Computed values

Crystal  Symmetry  System  Theory  Remark  Result
SiHMe3 adsorbed on Si(111), with one CH3 on each top Si atom  -  adsorbed without dissociation, 0.87/nm²  r²SCAN+rVV10  -  min. nonbonded d(H···H), adsorbate-surface 2.35 angstrom
TiSi2  Fddd  freestanding nanowire (growth direction [001], diameter 1.28 nm), axes chosen so that a < b < c, 78-atom Ti26Si52 repeat unit  PBEsol on rescaled r²SCAN geometries  not checked against measurements; partly reconstructed from the ideal cut  energy per atom relative to the bulk crystal at 0 K 0.601 eV atom⁻¹; effective surface energy γ_eff at 0 K (excess energy per nominal area) 2.22 J/m²
gaseous BiNi(thd)2(hfac)3  -  from the crystal with space group P21/c, Z = 4 per primitive cell, ordered model of the disordered structure  rev-vdW-DF2  -  magnitude of the molecular dipole 12.90 D; average Ni-O bond distance 2.018 angstrom; average Bi-O bond distance 2.414 angstrom
a-In-Zn-O (cation ratio In:Zn = 2:1)  -  H atom (of a hydroxyl; nearest O at 0.991 and 1.71 Å; its O has In at 2.18 Å (which has 5 O), In at 2.22 Å (4 O), In at 2.59 Å (6 O)) at an O vacancy holding two H (charge +2; as one H on metal and a hydroxyl; the missing O was bonded to 4 In; nearest metals In at 1.9 Å, In at 2.4 Å, In at 2.5 Å, In at 2.9 Å and Zn at 3.5 Å)  LAK on r²SCAN geometries  such values missed their lab check, which had only other elements; a learned potential made the glass  ²H quadrupole coupling constant C_Q 0.214 MHz; η (EFG) 0.10
substitutional Ru on Sc sites at the Al3Sc(111)/TaN(0001) interface (WC-type TaN, Ta-terminated)  -  areal solute density 1/0.87 nm⁻², commensurate 1:4 surface cells, θ = 0°, ε(TaN) = -1.6%, -1.6%  DFT-PBEsol  the same calculation in r2SCAN missed its lab check; an idealized interface, with no sites tried inside the TaN; the conductor would break within itself first  Rice-Wang change in cleavage work per impurity atom (negative when embrittling), impurity left on the TaN side of the cleaved interface 1.99 eV
gaseous MoCl(NCMe)2  -  name: bis(acetonitrile)chloromolybdenum  binary-encounter-Bethe (BEB) theory on G0W0 levels//ωB97X-D3(BJ)  not checked against measurements  electron-impact ionisation rate coefficient for Maxwellian electrons at kT = 2 eV 7.7e-16 m³/s; electron-impact ionisation rate coefficient for Maxwellian electrons at kT = 3 eV 5.4e-15 m³/s; electron-impact ionisation rate coefficient for Maxwellian electrons at kT = 5 eV 3.2e-14 m³/s; electron-impact ionisation rate coefficient for Maxwellian electrons at kT = 10 eV 1.6e-13 m³/s
the gas-phase dissociative ionization e⁻ + VH(NHMe)3 → V(NHMe)3⁺ + H + 2 e⁻  -  -  PBE0-D3(BJ)//ωB97X-D3(BJ)  not checked against measurements  thermochemical threshold E_th(0 K) 8.50 eV
F/NH-terminated β-Si3N4(0001) (6.0 F/nm², 6.0 NH/nm²)  -  etch step (*N)2SiF2 + CF4(g) → (*N)SiF3 + *N(CF3) (CF4 breaking the Si-N back bond; once the site has reacted with 1 HF; the site also has a dative bond to *NH2), supercell cross-section 1.50 nm²  r²SCAN+rVV10  -  zero-point energy term ΔZPE in the reaction barrier from the adsorbed state -0.03 eV; vibrational zero-point correction to the saddle-point energy relative to the infinitely separated reactants -0.02 eV; ZPE correction to the reactant adsorption energy 0.02 eV; ΔZPE of reaction, from isolated reactants to product 0.04 eV
single Co adatom on Cu(111) with Bi in a quarter of its top layer  -  -  DFT-PBEsol  the same calculation in r2SCAN+rVV10 missed its lab check on metal adatoms; the added element's arrangement is assumed  adatom adsorption energy E_ads (gas-phase atom as zero, negative if bound) -3.466 eV
gas-phase reaction Hf(N(CH3)2)3Cp + cyclo[NHSiH2NHSiH2] → Hf(NHSiH2NHSiH2N(CH3)2)(N(CH3)2)2Cp  -  second reactant: a molecular model of a silazane ring of two Si; surface modeled: silicon nitride  ωB97M-V//ωB97X-D3(BJ)  not checked against measurements; a structure keeps a stray imaginary mode  ΔH_r(T = 298 K) -128.9 kJ mol⁻¹; molar Gibbs energy change on reaction at 100 °C and a pressure of 1 bar -57.9 kJ mol⁻¹; molar Gibbs energy change on reaction at 200 °C and a pressure of 1 bar -38.3 kJ mol⁻¹; molar Gibbs energy change on reaction at 300 °C and a pressure of 1 bar -18.8 kJ mol⁻¹; molar Gibbs energy change on reaction at 400 °C and a pressure of 1 bar 0.6 kJ mol⁻¹
a-Ga-Zn-O (cation ratio Ga:Zn = 1:2)  -  O atom (bonded to 4 Zn at 1.95 to 2.01 Å), defect-free, melt-quenched sample 7  HSE06 on r²SCAN geometries  such values missed their lab check; a learned potential made the glass  ¹⁷O C_Q 1.74 MHz
C6H6 on (110)-oriented tetragonal MoSi2 with a mixed Mo/Si terminating layer  -  -  rev-vdW-DF2  this method missed its lab check on binding energies  free energy of adsorption with harmonic vibrational contributions at 200 °C and 10 Pa 0.36 eV; free energy of adsorption with harmonic vibrational contributions at 300 °C and 10 Pa 0.59 eV; free energy of adsorption with harmonic vibrational contributions at 400 °C and 10 Pa 0.81 eV